Simulation summary

| Compound | Space group | Case | Method | Remark | Result |
|---|---|---|---|---|---|
| 4H-SiC | - | Ni_{C} center, at the 2a Wyckoff position with 4 Si nearest neighbours, average distance 1.89 Å | DD-RSH-CAM | - | nearest-neighbour Ni–Si distance, charge state +2 2.12 angstrom; off-center displacement of Ni (charge state +2) 1.32 angstrom; nearest-neighbour Ni–Si distance, charge state +1 2.09 angstrom; off-center displacement of Ni (charge state +1) 0.35 angstrom; nearest-neighbour Ni–Si distance, charge state 0 2.04 angstrom; off-center displacement of Ni (charge state 0) 0.32 angstrom |
| diamond cubic Si | Fd-3m | interstitial Ni | DFT-HSE06 | this charge state isn't settled | nearest-neighbour Ni–Si distance, charge state +1 2.30 angstrom |